Simulation summary

We ran PBEsol on a sheet of HfSnS4 and found that its electron affinity is 5.67 eV. When the neutral Ti self-interstitial in TiSn3S6Se2 in P-3m1, no. 164 (36 atoms per supercell, pure elements as reference) is calculated with optB88-vdW (remark: doubtful: it includes the strain energy of another functional's geometry), the formation energy is -1.98 eV.